{"compound": "KLiPdO2", "space_group": "No. 12", "method": "r2SCAN meta-GGA", "mean distance from the Li site to its 17 nearest neighbours [Å]": 3.101}